DFT results

With TASK, we obtain for B3 AlP (at the lattice parameters of GaP) a hole mass (harmonic mean over directions) of 0.385 m_e.